Calculated properties

Si on the Ni site at the Σ3 (112)[1-10] symmetric tilt grain boundary of CsCl-type NiAl, 4.98 solute atoms per nm² by PBEsol + Landauer transport (remark: the same calculation in r2SCAN missed its lab check on pure metals' clean boundaries; the solute changed the boundary's structure; may not be converged) => increase in resistance-area product over the clean boundary 0.493 fΩ m², resistance-area product 0.774 fΩ m², electron reflection coefficient R (mean) 44.9 %, area-normalised Landauer conductance, G/A 0.5800 ×10¹⁵ S/m²
clean Ir(111) surface, N atom (in H3N2; bonded to 2 H and N, and to Ir of the surface) of the adsorbed product of the step N2H4 → NHNH2* + H* (N2H4 dissociates at a bond to H), coverage 0.98 per nm² by r²SCAN+rVV10 (remark: the product may have lower forms) => nitrogen–hydrogen bond length 1.02 Å, d_N-N 1.44 Å, N(adsorbate)-Ir(surface) bond distance 2.13 Å, vertical distance above the highest heavy atom of the adsorbate-free surface 2.0 Å